Simulation summary

Compound; Symmetry; Case; Theory; Remark; Result
gas-phase dissociative electron attachment e⁻ + AsMe2(NEt2) → AsMe2⁻ + NEt2; -; -; B2GP-PLYP-D3(BJ)//ωB97X-D3(BJ); not checked against measurements; thermochemical threshold energy at 0 K 1.79 eV
intermediate in the aqueous oxidation of the Si-Si bond of SiH2F-SiH3 (a cluster model of silicon) by peracetic acid with HF; -; "3 further explicit waters, etchant at 1 mol/L, its parts already together, multistep oxidation; at this point: adduct"; B3LYP-D4/C-PCM; -; "Si-Si distance (bond to the leaving group) 2.366 Å; Si-O distance (new bond) 1.971 Å; angle between the new bond and the bond to the leaving group 82 degrees"
Hf–O bond cleavage in Hf(OH)₃-OHf(OH)₃ (a cluster model of HfO₂) by OH⁻ in aqueous solution; -; 4 further explicit waters, etchant at 1 mol/L, hydrolysis; LC-ωPBE-D3(BJ)/SMD//B3LYP-D4; "this method missed its lab check; the metal has fewer neighbors than in many solids, so may react far more easily than its film; the metal may hold too few waters; ωB97M-V's barriers on metals are below measured ones; forms with a further bridge, which can be much lower, were left out"; log10 of the Eyring rate per bond in s⁻¹ (25 °C, 1 mol/L of etchant) 2.5
elemental ruthenium; #194; freestanding 0.68 nm (112̄0) film, 5 atomic layers, with 5 N atoms/nm² adsorbed in an ordered layer on the top face; r2SCAN meta-GGA; "magnetic here, unlike the bulk, perhaps spuriously; functionals differ widely on its moments"; density of states at the Fermi level (per atom of the conductor) 1.22 states/(eV atom)
wurtzite gallium mononitride; -; fluorine–phosphorus complex (F_{N}–P_{N}), charge +1, spin 1/2, about C1 symmetry, nucleus: Ga with 4 N at 1.94 to 1.95 Å, 3.14 Å from the atom with the most spin; DD-PBE0 on HSE06 geometries; this charge is never the stable one; "quadrupole coupling eQVzz/h of ⁶⁹Ga 4.99 MHz; net spin on the atom (in its Voronoi cell) 0.008 electrons"
Ge(111) capped by a monolayer of H, one on each topmost Ge; -; etch step (*Ge)3Ge(OCH3) + HCl(g) → (*Ge)2GeCl(OCH3) + *GeH (HCl breaking the Ge-Ge back bond), 1.25 nm² cell; transition-state theory on RPBE//r2SCAN+rVV10; r2SCAN+rVV10 missed its lab check on barriers; "log10 of the rate of crossing the barrier in s⁻¹ (from the gas at 1 Torr, per free site, 25 °C) -29.7; log10 of the rate of crossing the barrier in s⁻¹ (from the gas at 1 Torr, per free site, 250 °C) -15.6; log10 of the rate of crossing the barrier in s⁻¹ (from the gas at 1 Torr, per free site, 600 °C) -8.0"
bare GaAs(110); -; "surface As atom (bonded to H and 3 Ga; 0.4 Å below the adsorbate-free surface's top heavy atom) beside the adsorbed product of the step H2S → SH* + H* (H2S dissociates at a bond to H), coverage 0.74 per nm²"; r2SCAN+rVV10; the product may have lower forms; "bond length As-H 1.51 Å; shortest bond length As-Ga 2.43 Å; longest bond length As-Ga 2.55 Å"
polar orthorhombic (Pca21) ZrO2 with N on 3.12% of the anion sites and Cl on 3.12% of the anion sites; -; stress-free, Zr32O60N2Cl2 cell, single domain, axis 1 the long one and 3 along the polarization as counted from fluorite; HSE06 hybrid DFT; not checked against measurements; "elastic constant C44 83 GPa; elastic constant C55 76 GPa; elastic constant C66 113 GPa"
(0001) face of 4H-SiC with one hydrogen atom bonded to every surface silicon atom; -; etch step (*C)3Si• + CH3Cl(g) → (*C)3SiCl + CH3(g) (the dangling bond taking Cl from CH3Cl), 0.98 nm² cell; r2SCAN+rVV10; on the hexagonally stacked one of this polytype's two terraces; "highest occupied level of the slab (after the step, with any gaseous product gone, relative to vacuum) -6.28 eV; lowest unoccupied level of the slab (after the step, with any gaseous product gone, relative to vacuum) -3.46 eV; change in the cell's outward dipole (after the step, with any gaseous product gone, from the surface before the step) -0.08 e Å"
splitting of surface-bound SiHF into surface-bound SiH and one fluorine adatom on the nickel/silicon-terminated (010) face of NiSi (b the shortest axis, c the longest); -; -; harmonic transition-state theory on r2SCAN+rVV10//rev-vdW-DF2; "the same calculation in rev-vdW-DF2 missed its lab check on barriers; the barrier may be far too high, as the top wasn't joined to the reactant; no saddle, as the path falls straight to the products"; "log10 of the forward rate constant in s⁻¹ (200 °C) 7.2; log10 of the forward rate constant in s⁻¹ (300 °C) 8.2; log10 of the forward rate constant in s⁻¹ (400 °C) 8.8; log10 of the backward rate constant in s⁻¹ (300 °C, per site at unit coverages) 6.5"
bond cleavage in CHOH* to yield CH* and OH* on the Si-terminated HfSi(210) slab (bulk cell with b < c < a); -; -; rev-vdW-DF2; -; "C-O distance in the transition state (breaking bond) 1.85 Å; magnitude of the transition state's imaginary frequency (rigid slab) 394 cm-1; net Bader charge on the adsorbate in the transition state -1.40 e; zero-point correction to the forward barrier -0.06 eV"
loss of one H atom from adsorbed CH₃CHO to the Al/Ru-terminated RuAl(110) surface, leaving CH₃CO* and H*; -; -; harmonic transition-state theory on rev-vdW-DF2; this method missed its lab check on barriers; "log10 of the forward rate constant in s⁻¹ (200 °C) 13.0; log10 of the forward rate constant in s⁻¹ (300 °C) 13.0; log10 of the forward rate constant in s⁻¹ (400 °C) 13.0; log10 of the backward rate constant in s⁻¹ (300 °C, per site at unit coverages) 7.1; log10 of the reaction probability per collision from the gas (300 °C) 0.0"
Al-site W at the coincidence interface of NiAl(110) on O-terminated α-quartz SiO₂(0001); -; most stable site, one solute atom per 1.74 nm², matched at 15:8 surface cells, rotated by 30°, SiO2 strained by 2.9% and 0.8%; r2SCAN meta-GGA; "an idealized interface, with no sites tried inside the SiO2; the partner has distorted"; "shortest W-Ni distance from the solute 2.38 Å; shortest W-Al distance from the solute 2.94 Å; Bader charge of the W solute 0.70 e; Hirshfeld magnetic moment of the W solute 0.00 μB; Voronoi volume of the W solute 11.9 Å³"
beta-gallium sesquioxide; #12; sulfur–vacancy complex (S_{O}–Vac_{O}), charge +1, spin 1/2, on the O site with 3 Ga at a mean 1.91 Å and the O site with 3 Ga at a mean 1.91 Å, about C1 symmetry, nucleus: O with 4 Ga at 1.92 to 2.08 Å, 4.23 Å from the atom with the most spin; r2SCAN on HSE06 geometries; "this charge is never the stable one; in a test radical the isotropic part was over 25% off the all-electron value"; "isotropic ¹⁷O hyperfine coupling a -30.7 MHz; axial ¹⁷O hyperfine coupling b (A∥ = a + 2b) -3.41 MHz"
ordered Hf₀.₅Zr₀.₅O₂; #7; fluorine–hydrogen complex (F_{O}–Hᵢ), on the O site with 1 Hf + 2 Zr neighbours at a mean 2.11 Å, net spin 0 μB at charge 0 and 1 μB at charge -1; HSE06 hybrid DFT; "one charge is never the lowest (negative U); from an extrapolated curve; such barriers missed their lab check, and real ones can be far lower"; "classical capture barrier from the configuration-coordinate curves (electron capture at charge 0) 0.06 eV; Marcus capture barrier (electron capture at charge 0) 0.06 eV"
2H-aluminium nitride; -; hafnium–zirconium complex (Hf_{Al}–Zr_{Al}), charge +1, spin 1/2, about C1 symmetry, nucleus: Zr with 4 N at 2.04 to 2.10 Å, part of the defect and with the most spin; HSE06 hybrid DFT; -; "net spin on the atom (in its Voronoi cell) 0.318 electrons; net s spin on the atom (in its PAW sphere) 0.025 electrons; net p spin on the atom (in its PAW sphere) 0.014 electrons; net d spin on the atom (in its PAW sphere) 0.152 electrons; net f spin on the atom (in its PAW sphere) 0.002 electrons"
TaN(100) (cubic, clean, distorted); -; "Cl atom (bonded to Mo, and to Ta of the surface; Cl-Mo 2.42 Å, Cl-surface Ta 2.40 Å) of intact adsorbed MoOCl4, coverage 0.65 per nm²"; r2SCAN ΔSCF on r2SCAN+rVV10 geometries; "its lab check passed, but had no case like this; the thin slab distorts; the surface is metastable, as it has a lower form; partly dissociated, with a bond stretched by over 18%; the slab is probably too thin, so it may be 0.4 eV off; at best metastable, as a reacted form is lower"; core-level Cl 2p3/2 binding energy (from the Fermi level, calibrated to one measured line) 199.32 eV
clean InP(110); -; "reaction Sb(CH3)3(g) → Sb(CH3)2* + CH3* (dissociative adsorption; Sb(CH3)2 goes to the P atom and CH3 to the In atom) at two bonded surface atoms (bare In and bare P), 1.47 nm² cell"; transition-state theory on rev-vdW-DF2//r2SCAN+rVV10; "r2SCAN+rVV10 missed its lab check on barriers; a higher saddle may lie on the way"; "log10 of the rate of crossing the barrier in s⁻¹ (from the gas at 1 Torr, per free site, 400 °C) -5.7; log10 of the rate of crossing the barrier in s⁻¹ (from the gas at 1 Torr, per free site, 550 °C) -4.5; log10 of the rate of crossing the barrier in s⁻¹ (from the gas at 1 Torr, per free site, 700 °C) -3.6; log10 of the rate constant of crossing the barrier in s⁻¹ (from the adsorbed state, 400 °C) -1.0; log10 of the rate constant of crossing the barrier in s⁻¹ (from the adsorbed state, 550 °C) 1.4; log10 of the rate constant of crossing the barrier in s⁻¹ (from the adsorbed state, 700 °C) 3.0"
oxygen vacancy near the interface of silicon (001) with SiO₂; -; 0.1 Å into the Si from interface 1, total charge +1, reaction: Si-H-Si → Si-Si + H on a nearby anion; HISS; "one path at one site in one model; more than one step, with one saddle converged; the products have a lower arrangement; not checked against measurements"; reverse barrier 0.88 eV
monoclinic zirconium(IV) oxide; #14; silicon–silicon complex (Si_{Zr}–Si_{Zr}), charge +1, spin 1/2, about C1 symmetry, nucleus: Zr with 7 O at 2.04 to 2.37 Å, 2.16 Å from the atom with the most spin; PBEsol on HSE06 geometries; the isotropic part lacks core polarization; axial ⁹¹Zr hyperfine coupling b (A∥ = a + 2b) -0.31 MHz
Al_Zr near the a-ZrO₂/a-Al₂O₃ interface; -; 1.3 Å into the amorphous ZrO2 from interface 1, at a site bonded to 7 O; TASK; "one site in one model; the glass itself may hold the carrier; involves a charge at which the stack's own anions bond to each other; not converged with the cell's size; the same calculation in HSE06 missed its lab check"; "transition level above valence band of amorphous ZrO2 (+2/+1) 0.41 eV; transition level above valence band of amorphous ZrO2 (+1/-1) 0.79 eV"
amorphous Ga-Zn oxide (Ga:Zn = 1:1); -; O atom (neighbours Ga at 1.84 Å (which has 4 O), Zn at 1.89 Å (4 O), Zn at 2.07 Å (4 O)), defect-free, quenched sample 7, 1 eV broadening, energy scale calibrated to ZnO's measured peak; r2SCAN with a full core hole; "such values missed their lab check; a learned potential made the glass"; "onset of the O K-edge absorption (where the cross-section reaches 0.25 Mb) 532.17 eV; centroid of the O K-edge absorption (over 528 to 548 eV) 538.42 eV; peak energy of the O K-edge absorption (1st of 4 peaks) 533.8 eV; peak energy of the O K-edge absorption (2nd of 4 peaks) 535.2 eV; peak energy of the O K-edge absorption (3rd of 4 peaks) 538.0 eV; peak energy of the O K-edge absorption (4th of 4 peaks) 545.3 eV"
Al₀.₂₅Ga₀.₇₅N capped with SiO₂ on its polar surfaces; -; "O atom (bonded to 1 Si at 1.63 Å and 2 Ga at 1.93 to 2.06 Å; 1.8 Å from the defect's centre; 0.6 Å into the amorphous SiO2 from the interface at the metal face (0001) of Al0.25Ga0.75N) at a Ga dangling bond (backed by three N) with added F (charge 0; at the interface at the metal face (0001) of Al0.25Ga0.75N) in a stack"; r2SCAN ΔSCF on HSE06 geometries; "atoms' shifts narrowly missed their lab check; one small model of the interface; the passivant doesn't stay bonded at the defect; the defect has rebonded away from its first site"; core-level O 1s binding-energy shift (relative to the same atom without the defect) 0.85 eV
stibnite diantimony trisulfide; #62; substitutional lead impurity at the antimony site (Pb_{Sb}), on the 4c site with 6 S neighbours at a mean 2.84 Å; r2SCAN+rVV10 with HSE06 band edges; this method missed its lab check; "highest stable charge 1 e; lowest stable charge -1 e"